Task: estimate the DFT-r2SCAN result for cubic FeIr [#221].
Answer: total magnetic moment per atom 0.00 μB per atom